First-principles data

| Formula | Space group | Theory | Calculated band gap [eV] |
|---|---|---|---|
| monoclinic CuF2 | P21/c | r2SCAN meta-GGA | 1.37 |